[PBEsol] ordered Ga₀.₅Al₀.₅N, (11-20)-cut slab, about 8 Å thick, with In for the outermost Al: electron affinity = 4.1 eV
[PBE+D3(BJ)] ZrPtS2Se2 [Pm], sheet, 1 layer (remark: doubtful): electron affinity = 4.7 eV
[r²SCAN] W3MoSi8 [Cmmm], (010) surface, 7.9 Å film (remark: doubtful): density of states within about 0.2 eV of the Fermi level = 0.403 states/eV per atom
[PW91] HInO2 [Pmn21], (100) surface, 5.0 Å film (remark: doubtful: it includes the strain energy of another functional's geometry): surface energy = 1.3 J/m2
[rev-vdW-DF2] rhombohedral C [R-3m], free-standing 2D crystal, 1 layer (remark: doubtful: the k-mesh, or the interpolation on it, may be too coarse): cleavage energy = 0.4 J/m2
[r²SCAN] orthorhombic ordered Zr₀.₅Ti₀.₅Si₂(010) surface [Amm2], 5.4 Å film: work function = 4.4 eV
[PBE+D3(BJ)] monoclinic In₃Ga₃S₂Se₄ [Cm], free-standing 2D crystal, 1 layer (remark: doubtful): ionization potential = 5.9 eV
[PET-MAD-S 1.6 (machine-learned potential)] hexagonal BiTaN₂S [P-6m2]: bulk modulus = 155 GPa
[PBEsol] Li2TaNbO6 [R-3], Ti substituting for Nb, 1 in 4: lattice constant a = 5.148 Å, lattice constant c = 13.71 Å, mean distance from the doped site to its 6 nearest neighbours = 1.961 Å, change in volume per atom = -0.779 %
[PBEsol] Mg2CdSnZn4O8 [P1]: volume = 13 Å³/atom
[r²SCAN] SrBiO2Cl [Cmcm], (100) surface, 5.7 Å film: ionization potential = 6.4 eV
[PET-OMat-S (machine-learned potential)] orthorhombic iron nickel boride FeNiB₂(010) surface [Pmn2₁], 5.2 Å film: surface energy = 2.1 J/m2
[PBE] YSc2N3 [P-3m1], C substituting for N (site 3 of 3), 16.7% C (remark: doubtful): net spin moment of the cell = 0.105 μB, largest spin moment on one atom = 0.063 μB
[PBE] GeSiN2O [Cm]: calculated widest gap near the Fermi level = 3.631 eV, calculated gap between filled and empty levels = 3.631 eV
[PBEsol] rhombohedral sodium lithium hafnium oxide Na₅Li₃HfO₆ [R3]: electron effective mass = 0.46 m_e
[r²SCAN] Sc5InN6 [C2/m], (100) surface, 4.8 Å film: work function = 3.4 eV
[PW91] diopside (CaMgSi2O6) [C2/c] (remark: doubtful): hole mass (harmonic mean over directions) = 2.125 m_e
[r²SCAN] galena (PbS), (110) surface plane, 8.5 Å film: ionization potential = 4.9 eV [expt.: PbS (Fm-3m): ionisation energy = 5 eV (photoemission threshold)]
[PET-OMAD-S (machine-learned potential)] monoclinic ordered Sc₀.₅In₀.₁₂₅Al₀.₂₅Ga₀.₁₂₅N [P2/m]: formation energy = -1.3 eV/atom
[WC] B2 TiZn [Pm-3m], neutral Ti vacancy, 32-atom cell, Zn-rich (remark: doubtful: it includes the strain energy of another functional's geometry): formation energy = 2.0 eV
[PBE] orthorhombic Ta₂Nb₂C₃N [Cmm2]: density of states within about 0.4 eV of the Fermi level = 0.653 states/eV per atom, energy of mixing from TaNbN2 and TaNbC2 in the Pmm2 structure = -16.79 meV/atom
[PET-OMat-S (machine-learned potential)] SnPtTeSSe₂, neutral Sn-on-Te antisite (Sn_Te) in a sheet, 36-atom cell, from the pure elements: formation energy = 0.8 eV
[PBEsol] VNbC2 [P-6m2], neutral Nb vacancy, 36-atom cell: density of states within about 0.4 eV of the Fermi level = 0.679 states/eV per atom
[LDA] orthorhombic Ge₂N₂O(010) surface [Cmc2₁], 8.8 Å film: electron affinity = 5.3 eV
[PBEsol] SnZnSi2O6 [C2/c], (001) surface, 7.7 Å film: calculated band gap = 2.8 eV
[PBEsol] D022 TaAl₃(100) surface [I4/mmm], 11.5 Å film: mean distance to the nearest neighbour = 2.693 Å, distance between the film's outermost nuclei = 9.622 Å, shortest distance between two atoms = 2.647 Å
[MACE-MPA-0 (machine-learned potential)] tetragonal CsTlI₂Br [P4/mmm]: bulk modulus = 16 GPa
[HSE06+D3(BJ)] TlAlPAs [Pm], (010) surface, 14.6 Å film: calculated smallest direct gap = 1.309 eV
[r2SCAN+rVV10] rhombohedral SnBiSbTe₄ [R3m], free-standing 2D crystal, 2 layers (remark: doubtful): electron affinity = 4.4 eV
[RPBE] cubic ordered Ba₀.₅Sr₀.₅ZrO₃ [Fm-3m] (remark: doubtful): hole mass (harmonic mean over directions) = 1.325 m_e
[optB88-vdW] rhombohedral hafnium zirconium sulfide Hf₂ZrS₆ [R-3], free-standing 2D crystal, 2 layers: ionization potential = 6.8 eV
[MACE-MPA-0 (machine-learned potential)] rhombohedral ordered Cs₂Na₀.₅Li₀.₅GaCl₆ [R3m]: volume = 29 Å³/atom